DFT results

| formula | case | theory | remark | result |
|---|---|---|---|---|
| adsorbed copper cluster of 2 atoms on clean IrO₂(110) | lowest form found, unreacted with the surface | RPBE | the same calculation in r2SCAN+rVV10 missed its lab check; may include a change of the surface itself; the thin slab distorts | average adatom–adatom binding energy per atom of the cluster, isolated-adatom reference (positive = attractive) 0.34 eV; ΔE for detaching one adatom to infinite separation on the surface 0.68 eV |
| a 4-atom Nb cluster on bare RuAl(110) | lowest form found, unreacted with the surface | r2SCAN+rVV10 | this method missed its lab check; the program warned about an electronic state; the slab's magnetism may be an artefact | average adatom–adatom binding energy per atom of the cluster, isolated-adatom reference (positive = attractive) -0.03 eV; ΔE for detaching one adatom to infinite separation on the surface 0.19 eV; energy per metal atom referenced to the bulk phase of the metal 0.46 eV; average energy per atom needed to remove all atoms of the cluster from the surface to vacuum as free atoms 6.30 eV; reaction energy for dissociation into adsorbed fragments of 2 and 2 atoms 0.77 eV |
| Re_5 cluster on 1L-MoSe₂ | lowest form found, unreacted with the surface | rev-vdW-DF2 | the same calculation in r2SCAN+rVV10 missed its lab check; rests on an intact structure that is metastable against reacting with the surface | average adatom–adatom binding energy per atom of the cluster, isolated-adatom reference (positive = attractive) 3.22 eV; ΔE for detaching one adatom to infinite separation on the surface 4.48 eV; reaction energy for dissociation into adsorbed fragments of 3 and 2 atoms 5.16 eV |
| Pd_n (n = 6) on O-precovered W(110) (½ ML O in threefold hollows, 2×1 periodicity) | lowest form found, unreacted with the surface | RPBE | the same calculation in r2SCAN+rVV10 missed its lab check; a larger cell may hold a lower, longer shape; the flat form isn't level | average adatom–adatom binding energy per atom of the cluster, isolated-adatom reference (positive = attractive) -0.27 eV; average energy per atom needed to remove all atoms of the cluster from the surface to vacuum as free atoms 2.80 eV |
| 6-atom Sn cluster on clean Ge(100), p(2×2) asymmetric-dimer reconstruction | lowest form found, unreacted with the surface | r2SCAN+rVV10 | this method missed its lab check; a larger cell may hold a lower, longer shape; rests on an intact structure that is metastable against reacting with the surface; the flat form isn't level | average adatom–adatom binding energy per atom of the cluster, isolated-adatom reference (positive = attractive) 0.35 eV; ΔE for detaching one adatom to infinite separation on the surface 0.27 eV; average energy per atom needed to remove all atoms of the cluster from the surface to vacuum as free atoms 3.54 eV; reaction energy for dissociation into adsorbed fragments of 4 and 2 atoms -0.10 eV; reaction energy for dissociation into adsorbed fragments of 3 and 3 atoms -0.17 eV |
| cluster of 5 Zn atoms on Ta(110) | lowest form found, unreacted with the surface | r2SCAN+rVV10 | this method missed its lab check | average adatom–adatom binding energy per atom of the cluster, isolated-adatom reference (positive = attractive) 0.10 eV; ΔE for detaching one adatom to infinite separation on the surface 0.13 eV; energy per metal atom referenced to the bulk phase of the metal -0.38 eV; average energy per atom needed to remove all atoms of the cluster from the surface to vacuum as free atoms 2.07 eV; reaction energy for dissociation into adsorbed fragments of 3 and 2 atoms 0.20 eV |
| 4-atom Bi nanocluster on bare Si-Co-Si-terminated CoSi₂(111) | lowest form found, unreacted with the surface | RPBE | the same calculation in r2SCAN+rVV10 missed its lab check; a larger cell may hold a lower, longer shape | average adatom–adatom binding energy per atom of the cluster, isolated-adatom reference (positive = attractive) -0.31 eV; ΔE for detaching one adatom to infinite separation on the surface -0.64 eV; average energy per atom needed to remove all atoms of the cluster from the surface to vacuum as free atoms 2.81 eV; reaction energy for dissociation into adsorbed fragments of 2 and 2 atoms 0.12 eV |
| a 2-atom Mo cluster on bare monoclinic ZrO2(-111) | lowest form found, unreacted with the surface | rev-vdW-DF2 | the same calculation in r2SCAN+rVV10 missed its lab check; rests on an intact structure that is metastable against reacting with the surface | average adatom–adatom binding energy per atom of the cluster, isolated-adatom reference (positive = attractive) 1.69 eV; ΔE for detaching one adatom to infinite separation on the surface 3.38 eV |
| adsorbed antimony cluster of 3 atoms on clean ZrN(100) | lowest form found, unreacted with the surface | RPBE | the same calculation in r2SCAN+rVV10 missed its lab check | average adatom–adatom binding energy per atom of the cluster, isolated-adatom reference (positive = attractive) 0.04 eV; average energy per atom needed to remove all atoms of the cluster from the surface to vacuum as free atoms 2.62 eV |
| a 6-atom Zn cluster on Ag(111) | lowest form found, unreacted with the surface | RPBE | the same calculation in r2SCAN+rVV10 missed its lab check | average adatom–adatom binding energy per atom of the cluster, isolated-adatom reference (positive = attractive) 0.20 eV; ΔE for detaching one adatom to infinite separation on the surface 0.37 eV; energy per metal atom referenced to the bulk phase of the metal 0.19 eV; average energy per atom needed to remove all atoms of the cluster from the surface to vacuum as free atoms 0.55 eV; reaction energy for dissociation into adsorbed fragments of 4 and 2 atoms 0.63 eV; reaction energy for dissociation into adsorbed fragments of 3 and 3 atoms 0.45 eV |
| a 4-atom Co cluster on bare hexagonal La2O3(0001) | lowest form found, unreacted with the surface | DFT-PBEsol | the same calculation in r2SCAN+rVV10 missed its lab check | average adatom–adatom binding energy per atom of the cluster, isolated-adatom reference (positive = attractive) 2.09 eV; ΔE for detaching one adatom to infinite separation on the surface 2.67 eV; energy per metal atom referenced to the bulk phase of the metal 2.00 eV; average energy per atom needed to remove all atoms of the cluster from the surface to vacuum as free atoms 3.82 eV; reaction energy for dissociation into adsorbed fragments of 2 and 2 atoms 3.04 eV |
| 6-atom zinc cluster supported on monolayer PtSe₂ in the 1T phase | lowest form found, unreacted with the surface | rev-vdW-DF2 | the same calculation in r2SCAN+rVV10 missed its lab check; a larger cell may hold a lower, longer shape | average adatom–adatom binding energy per atom of the cluster, isolated-adatom reference (positive = attractive) 0.18 eV; ΔE for detaching one adatom to infinite separation on the surface -0.05 eV; energy per metal atom referenced to the bulk phase of the metal 0.73 eV; average energy per atom needed to remove all atoms of the cluster from the surface to vacuum as free atoms 0.37 eV; reaction energy for dissociation into adsorbed fragments of 4 and 2 atoms 0.24 eV; reaction energy for dissociation into adsorbed fragments of 3 and 3 atoms 0.35 eV |
| a 2-atom Sb cluster on bare InP(110) | lowest form found, unreacted with the surface | HSE06+D3(BJ)//r2SCAN+rVV10 | the same calculation in r2SCAN+rVV10 missed its lab check | average adatom–adatom binding energy per atom of the cluster, isolated-adatom reference (positive = attractive) 0.38 eV; ΔE for detaching one adatom to infinite separation on the surface 0.76 eV; average energy per atom needed to remove all atoms of the cluster from the surface to vacuum as free atoms 2.53 eV |
| 6-atom zinc cluster on the bare (001) face of β-Mo₂N | lowest form found, unreacted with the surface | DFT-PBEsol | the same calculation in r2SCAN+rVV10 missed its lab check | average adatom–adatom binding energy per atom of the cluster, isolated-adatom reference (positive = attractive) 0.09 eV; ΔE for detaching one adatom to infinite separation on the surface -0.09 eV; energy per metal atom referenced to the bulk phase of the metal -0.28 eV; average energy per atom needed to remove all atoms of the cluster from the surface to vacuum as free atoms 1.87 eV; reaction energy for dissociation into adsorbed fragments of 4 and 2 atoms 0.81 eV; reaction energy for dissociation into adsorbed fragments of 3 and 3 atoms 0.77 eV |
| Sb_5 on hydroxylated α-Al₂O₃(0001) (15.3 bridging OH nm⁻²) | lowest form found, unreacted with the surface | rev-vdW-DF2 | the same calculation in r2SCAN+rVV10 missed its lab check | average adatom–adatom binding energy per atom of the cluster, isolated-adatom reference (positive = attractive) 1.80 eV; ΔE for detaching one adatom to infinite separation on the surface 1.16 eV; average energy per atom needed to remove all atoms of the cluster from the surface to vacuum as free atoms 2.41 eV; reaction energy for dissociation into adsorbed fragments of 3 and 2 atoms 1.61 eV |
| adsorbed molybdenum cluster of 2 atoms on clean GaAs(110) | lowest form found, including any reaction with the surface | HSE06+D3(BJ)//r2SCAN+rVV10 | the same calculation in r2SCAN+rVV10 missed its lab check; may include a change of the surface itself; an atom lies within the surface; it reacts with the surface, and a lower structure may well be missing | average adatom–adatom binding energy per atom of the cluster, isolated-adatom reference (positive = attractive) 0.53 eV |
| a 5-atom Mg cluster on bare rutile TiO2(110) | lowest form found, unreacted with the surface | r2SCAN+rVV10 | this method missed its lab check; a larger cell may hold a lower, longer shape; depends on the slab's thickness | average adatom–adatom binding energy per atom of the cluster, isolated-adatom reference (positive = attractive) -0.21 eV; ΔE for detaching one adatom to infinite separation on the surface -0.57 eV; energy per metal atom referenced to the bulk phase of the metal -0.44 eV; average energy per atom needed to remove all atoms of the cluster from the surface to vacuum as free atoms 2.26 eV; reaction energy for dissociation into adsorbed fragments of 3 and 2 atoms -1.12 eV |
| 4-atom Co cluster on hydroxylated monoclinic HfO₂(-111), with 2.3 terminal OH and 2.3 bridging OH per nm² | lowest form found, unreacted with the surface | rev-vdW-DF2 | the same calculation in r2SCAN+rVV10 missed its lab check | average adatom–adatom binding energy per atom of the cluster, isolated-adatom reference (positive = attractive) 0.76 eV; energy per metal atom referenced to the bulk phase of the metal 2.01 eV; average energy per atom needed to remove all atoms of the cluster from the surface to vacuum as free atoms 3.16 eV; reaction energy for dissociation into adsorbed fragments of 2 and 2 atoms 1.92 eV |
| 4-atom Nb cluster adsorbed on Si(111) whose top Si atoms each carry one CH₃ | lowest form found, unreacted with the surface | rev-vdW-DF2 | the same calculation in r2SCAN+rVV10 missed its lab check; an atom lies within the surface; includes the cost of raising sunken adatoms to the surface; rests on an intact structure that is metastable against reacting with the surface | average adatom–adatom binding energy per atom of the cluster, isolated-adatom reference (positive = attractive) 0.77 eV; ΔE for detaching one adatom to infinite separation on the surface 2.36 eV |
| Pt cluster of 2 atoms on β-Si₃N₄(10-10) carrying 4.5 NH₂/nm² and 4.5 NH/nm² | lowest form found, unreacted with the surface | HSE06+D3(BJ)//r2SCAN+rVV10 | the same calculation in r2SCAN+rVV10 missed its lab check; an atom lies within the surface; may include a change of the surface itself; a lower flat form between the capping groups may have been missed | average adatom–adatom binding energy per atom of the cluster, isolated-adatom reference (positive = attractive) 0.31 eV; ΔE for detaching one adatom to infinite separation on the surface 0.61 eV |
| 4-atom Pd cluster on TiN(111) terminated by a complete O layer at the positions of the next N layer | lowest form found, unreacted with the surface | RPBE | the same calculation in r2SCAN+rVV10 missed its lab check; an idealized termination | average adatom–adatom binding energy per atom of the cluster, isolated-adatom reference (positive = attractive) 0.77 eV; ΔE for detaching one adatom to infinite separation on the surface 1.87 eV; average energy per atom needed to remove all atoms of the cluster from the surface to vacuum as free atoms 1.63 eV; reaction energy for dissociation into adsorbed fragments of 2 and 2 atoms 2.60 eV |
| a 4-atom Ta cluster on monolayer WS2 | lowest form found, unreacted with the surface | DFT-PBEsol | the same calculation in r2SCAN+rVV10 missed its lab check; the intact adatom is only metastable; rests on an intact structure that is metastable against reacting with the surface | average adatom–adatom binding energy per atom of the cluster, isolated-adatom reference (positive = attractive) 3.06 eV; ΔE for detaching one adatom to infinite separation on the surface 4.23 eV |
| cluster of 5 Re atoms on Co(0001) | lowest form found, unreacted with the surface | RPBE | the same calculation in r2SCAN+rVV10 missed its lab check | average adatom–adatom binding energy per atom of the cluster, isolated-adatom reference (positive = attractive) 1.48 eV; ΔE for detaching one adatom to infinite separation on the surface 1.62 eV; energy per metal atom referenced to the bulk phase of the metal 1.73 eV; average energy per atom needed to remove all atoms of the cluster from the surface to vacuum as free atoms 5.31 eV; reaction energy for dissociation into adsorbed fragments of 3 and 2 atoms 2.26 eV |